{"formula": "BaCaIr2N2", "sg": "P-4m2, #115", "case": "neutral Ba monovacancy, 24-atom cell", "xc": "hybrid DFT (HSE06)", "remark": "doubtful", "electronic DOS in a window of about ±0.4 eV centered on the Fermi energy [states/eV per atom]": 0.306}
{"formula": "antiperovskite Cr3GaN", "sg": "Pm-3m, #221", "case": "P atom occupying a N lattice site, 1 in 8", "xc": "hybrid DFT (HSE06)", "electronic DOS in a window of about ±0.4 eV centered on the Fermi energy [states/eV per atom]": 0.570}
{"formula": "PdAl2", "sg": "Fm-3m, #225", "xc": "DFT (LDA)", "remark": "doubtful", "electronic DOS in a window of about ±0.4 eV centered on the Fermi energy [states/eV per atom]": 0.347}
{"formula": "Ca2Pt3CuAl4", "sg": "C222, #21", "case": "Ga atom occupying an Al lattice site (site 1 of 3), 1 in 12", "xc": "HISS", "electronic DOS in a window of about ±0.4 eV centered on the Fermi energy [states/eV per atom]": 0.344}
{"formula": "Ni3Sn2Bi", "sg": "Cmcm, #63", "xc": "DFT-PBEsol", "electronic DOS in a window of about ±0.4 eV centered on the Fermi energy [states/eV per atom]": 0.509}
{"formula": "Fe2NiP", "sg": "I-4", "xc": "DFT-PBEsol", "electronic DOS in a window of about ±0.4 eV centered on the Fermi energy [states/eV per atom]": 0.806, "spin polarization around the Fermi energy [%]": -21.93, "maximum spin magnetic moment on a single atom [μ_B]": 2.158}
{"formula": "Ba4RhO6", "sg": "I4/mmm, #139", "xc": "HSEsol", "remark": "doubtful: the run may have ended in a false, metastable or unconverged electronic or spin state", "electronic DOS in a window of about ±0.4 eV centered on the Fermi energy [states/eV per atom]": 0.283}
{"formula": "MgRhGa", "sg": "P31m, #157", "case": "Cd atom occupying a Mg lattice site, 1 in 9", "xc": "vdW-DF", "electronic DOS in a window of about ±0.4 eV centered on the Fermi energy [states/eV per atom]": 0.379}
{"formula": "HfAs", "sg": "R3m", "case": "Ta substituting for Hf (site 2 of 2), 1 in 14", "xc": "hybrid DFT (HSE06)", "electronic DOS in a window of about ±0.4 eV centered on the Fermi energy [states/eV per atom]": 0.301}
{"formula": "Fe5Pt2PdNi2", "sg": "P4/mmm", "case": "Co substituting for Pt, 25% Co", "xc": "r2SCAN+rVV10", "electronic DOS in a window of about ±0.4 eV centered on the Fermi energy [states/eV per atom]": 0.704, "spin polarization around the Fermi energy [%]": -61.05, "total spin magnetic moment of the cell [μ_B]": 36.93, "maximum spin magnetic moment on a single atom [μ_B]": 3.179}
{"formula": "ordered NbAs0.375P0.625", "sg": "Pmm2, #25", "case": "Ta atom occupying a Nb lattice site (site 8 of 8), 6.25% Ta", "xc": "r2SCAN+SOC", "electronic DOS in a window of about ±0.4 eV centered on the Fermi energy [states/eV per atom]": 0.240}
{"formula": "La2MnIr3Si4", "sg": "P-4m2, #115", "case": "neutral Si monovacancy (site 2 of 3), 30-atom cell", "xc": "DFT (r2SCAN)", "electronic DOS in a window of about ±0.4 eV centered on the Fermi energy [states/eV per atom]": 0.613, "spin polarization around the Fermi energy [%]": 3.54, "total spin magnetic moment of the cell [μ_B]": 9.882, "maximum spin magnetic moment on a single atom [μ_B]": 3.605}
{"formula": "Ta3V8Au", "sg": "P3m1, #156", "xc": "DFT (r2SCAN)", "electronic DOS in a window of about ±0.4 eV centered on the Fermi energy [states/eV per atom]": 0.953}
{"formula": "TaNb2SiC4", "sg": "P3m1, #156", "xc": "DFT (LDA)", "electronic DOS in a window of about ±0.4 eV centered on the Fermi energy [states/eV per atom]": 0.421}
{"formula": "B2 NiAl", "sg": "Pm-3m", "case": "Cd substituting for Ni, 1 in 16", "xc": "DFT (r2SCAN)", "electronic DOS in a window of about ±0.4 eV centered on the Fermi energy [states/eV per atom]": 0.393}
{"formula": "Sc10Ag8SnSi", "sg": "I4/mmm, #139", "xc": "DFT (r2SCAN)", "electronic DOS in a window of about ±0.4 eV centered on the Fermi energy [states/eV per atom]": 0.881, "ΔH_mix relative to Sc5Ag4Si (P4/mmm) and Sc5Ag4Sn (P4/mmm) [meV/atom]": 11.74}
{"formula": "La4GeP2", "sg": "Cmcm, #63", "xc": "DFT (r2SCAN)", "electronic DOS in a window of about ±0.4 eV centered on the Fermi energy [states/eV per atom]": 0.653}
{"formula": "ZrSe3", "sg": "P21/m", "xc": "rVV10", "electronic DOS in a window of about ±0.4 eV centered on the Fermi energy [states/eV per atom]": 0.118}
{"formula": "C49 HfSi2", "case": "Ga atom occupying a Si lattice site (next to 6 Hf and 2 Si), 12.5% Ga", "xc": "TM", "electronic DOS in a window of about ±0.4 eV centered on the Fermi energy [states/eV per atom]": 0.181}
{"formula": "AuCu2GaS4", "sg": "I-42m, #121", "case": "neutral S self-interstitial, 32-atom cell", "xc": "hybrid DFT (HSE06)", "electronic DOS in a window of about ±0.4 eV centered on the Fermi energy [states/eV per atom]": 0.395}
{"formula": "PdCuP2O7", "sg": "C2", "case": "neutral Kr interstitial, 33-atom cell", "xc": "BEEF-vdW", "remark": "not the ground state", "electronic DOS in a window of about ±0.4 eV centered on the Fermi energy [states/eV per atom]": 0.362, "spin polarization around the Fermi energy [%]": -6.55, "total spin magnetic moment of the cell [μ_B]": 1.694, "maximum spin magnetic moment on a single atom [μ_B]": 0.578}
{"formula": "Hf2ZrNbN4", "sg": "R-3m, #166", "xc": "MS-PBEl", "remark": "doubtful", "electronic DOS in a window of about ±0.4 eV centered on the Fermi energy [states/eV per atom]": 0.343}
{"formula": "ScFe6Ga6", "sg": "C2/m, #12", "case": "Hg atom occupying a Ga lattice site (site 2 of 3), 1 in 12", "xc": "hybrid DFT (HSE06)", "electronic DOS in a window of about ±0.4 eV centered on the Fermi energy [states/eV per atom]": 0.365, "spin polarization around the Fermi energy [%]": -17.77, "total spin magnetic moment of the cell [μ_B]": 30.74, "maximum spin magnetic moment on a single atom [μ_B]": 2.971}
{"formula": "Pt3GaO8", "sg": "R-3m, #166", "case": "Hg atom occupying a Ga lattice site, 1 in 4", "xc": "HSE06+D3(BJ)", "electronic DOS in a window of about ±0.4 eV centered on the Fermi energy [states/eV per atom]": 0.309}
{"formula": "Co4Al3Ge", "sg": "Pmmm", "case": "neutral Ge-on-Al antisite (next to 6 Al and 8 Co), 32-atom cell", "xc": "DFT-PBEsol", "electronic DOS in a window of about ±0.4 eV centered on the Fermi energy [states/eV per atom]": 0.520, "spin polarization around the Fermi energy [%]": 25.61, "total spin magnetic moment of the cell [μ_B]": 6.591, "maximum spin magnetic moment on a single atom [μ_B]": 0.493}
{"formula": "Fe3Sn", "sg": "P63/mmc, #194", "case": "Mn atom occupying a Sn lattice site, 1 in 6", "xc": "DFT (r2SCAN)", "electronic DOS in a window of about ±0.4 eV centered on the Fermi energy [states/eV per atom]": 0.542, "spin polarization around the Fermi energy [%]": -35.61, "total spin magnetic moment of the cell [μ_B]": 49.98, "maximum spin magnetic moment on a single atom [μ_B]": 3.801}
{"formula": "Sc3AuIn2", "sg": "P4/mmm, #123", "case": "Ga atom occupying an In lattice site, 1 in 8", "xc": "hybrid DFT (HSE06)", "electronic DOS in a window of about ±0.4 eV centered on the Fermi energy [states/eV per atom]": 0.526}
{"formula": "Y2IrNiAl", "sg": "Imm2, #44", "xc": "HISS", "electronic DOS in a window of about ±0.4 eV centered on the Fermi energy [states/eV per atom]": 0.509}
{"formula": "Nb3N", "sg": "Pnma, #62", "case": "Zr atom occupying a Nb lattice site (14-fold site), 1 in 24", "xc": "HSEsol", "electronic DOS in a window of about ±0.4 eV centered on the Fermi energy [states/eV per atom]": 0.369}
{"formula": "TiAlV2C4", "sg": "P-1, #2", "case": "neutral Al monovacancy, 32-atom cell", "xc": "r2SCAN+rVV10", "electronic DOS in a window of about ±0.4 eV centered on the Fermi energy [states/eV per atom]": 0.279}
{"formula": "Sr4Ni3PdIn4", "sg": "Pm", "xc": "DFT (r2SCAN)", "electronic DOS in a window of about ±0.4 eV centered on the Fermi energy [states/eV per atom]": 0.612, "ΔH_mix relative to SrPdIn (Pnma) and SrNiIn (Pnma) [meV/atom]": 0.533}
{"formula": "RhPtAl2", "sg": "Cmmm, #65", "case": "neutral Rh antisite on the Pt site, 32-atom cell", "xc": "LAK", "electronic DOS in a window of about ±0.4 eV centered on the Fermi energy [states/eV per atom]": 0.284}